Calculated properties

r²SCAN run on V2AlC (vanadium aluminum carbide) (P63/mmc, no. 194), point defect Rh_{i} finished: atomic magnetic moment of rhodium = 0 Bohr magnetons, trace of the relaxation volume tensor = 17.7 Å^3, shortest Rh-Al interatomic distance = 2.19 Å, shortest Rh-V interatomic distance = 2.73 Å